DFT results

a regular Si-Si bond with added OH near the interface of SiO2 on Si0.75Ge0.25(001) strained to Si (z = 1.6 Å into Si0.75Ge0.25, with z = 0 at interface 1) was studied in hybrid DFT (HSE06) (remark: one site in one model; a lower structure may be missing; not checked against measurements), where its BE relative to a free OH radical (positive = bound), charge state +1 initial and final equals 4.63 eV, its E_bind (> 0 for bound) with respect to free OH•, EF at VBM(Si0.75Ge0.25) equals 3.51 eV, its Eb (>0 bound, free OH radical reference) at midgap EF of Si0.75Ge0.25 equals 3.05 eV and its binding energy relative to the gas-phase OH radical (positive when bound), Fermi energy at the CBM of Si0.75Ge0.25 equals 2.60 eV.